Computed values

PBEsol, harmonic run on orthorhombic Bi2O3 (bismuth(III) oxide) in Iba2, element: O finished: lowest non-acoustic phonon frequency at Γ using the PBEsol functional (negative values denote imaginary modes) = 48 cm^-1, highest zone-centre vibrational frequency in PBEsol neglecting LO–TO splitting = 568 cm^-1, minimum phonon wavenumber over wave vectors that double the unit cell (DFT-PBEsol, negative when imaginary) = 19 cm^-1, largest imaginary phonon frequency from PBEsol (shown as negative, 0 if none) = 0 cm^-1, upper edge of the PBEsol phonon spectrum = 569 cm^-1, centroid of the PBEsol phonon density of states = 260 cm^-1
DFT-PBE run on cubic lead palladium oxide PbPd3O4 in Pm-3n finished: E_f = -0.6 eV per atom
DFT-PBE run on Ni5Sb2 in C2/m finished: E_f = -0.2 eV per atom [experimental value: Ni5Sb2 (β'): formation enthalpy = -153 kJ/mol]
r²SCAN+U run on BaFe2PdO5 in Pmma finished: maximum on-site magnetic moment = 3.65 μB, J_s = 0.00 T, energy of the lowest non-ferromagnetic order relative to the ferromagnetic state = -261 meV per magnetic atom
DFT (r2SCAN) run on trigonal Sr3MgNb2O9 (strontium magnesium niobate) in P-3c1 finished: D_calc = 5.34 g/cm3, energy relative to competing phases = -46 meV atom⁻¹, atomisation energy per atom = 6.25 eV per atom [experimental value: Sr3MgNb2O9 (hexagonal perovskite, P-3m1): density = 5.378 g/cm³ (ceramic, X-ray density)]
DFT (r2SCAN) run on orthorhombic neptunium manganese boride NpMnB4 in Cmmm finished: volume = 10 Å3/atom
hybrid DFT (HSE06) run on orthorhombic sodium iron oxide NaFeO3 in Pmc21 finished: net magnetization = 0.0 μB per atom
DFT (r2SCAN) run on NdSmO3 in Cm finished: D_calc = 7.38 g/cm3, energy relative to competing phases = 6 meV atom⁻¹
DFT-PBE run on Heusler Co2VSn finished: D_calc = 8.76 g/cm3, energy relative to competing phases = 72 meV atom⁻¹, atomisation energy per atom = 4.72 eV per atom, DOS at the Fermi level = 1.10 per eV per atom
r²SCAN+rVV10 run on orthorhombic UNBr (uranium nitride bromide) in Cmme (remark: the magnetic order is undecided) finished: net magnetization = 0.7 μB per atom
DFT-PBE run on tetragonal Nb-Ni-Ga compound NbNi4Ga3 in P4/mmm finished: D_calc = 8.55 g/cm3, atomisation energy per atom = 4.56 eV per atom, DOS at the Fermi level = 0.55 per eV per atom
DFT (r2SCAN) run on cubic europium bismuth nitride Eu3BiN in Pm-3m finished: D_calc = 8.71 g/cm3, energy relative to competing phases = 21 meV atom⁻¹, atomisation energy per atom = 3.88 eV per atom, DOS at the Fermi level = 0.57 per eV per atom
DFT (r2SCAN) run on rhombohedral calcium lead oxide Ca4PbO5 in R-3m finished: E_f = -2.8 eV per atom
r²SCAN+U run on NaCoF4 in P1 finished: volume = 13 Å3/atom
DFT-PBEsol run on trigonal Ti-V-Co compound TiVCo2 in P3m1 finished: maximum on-site magnetic moment = 0.78 μB, J_s = 0.00 T, modulus of the electron spin polarization P(E_F) = 0.0 %, energy of the lowest non-ferromagnetic order relative to the ferromagnetic state = -8 meV per magnetic atom
r²SCAN+U run on orthorhombic sodium manganese palladium oxide NaMnPd2O6 in Cmcm (remark: the magnetic order is undecided) finished: maximum on-site magnetic moment = 3.38 μB, J_s = 0.00 T, energy of the lowest non-ferromagnetic order relative to the ferromagnetic state = 0.0 meV per magnetic atom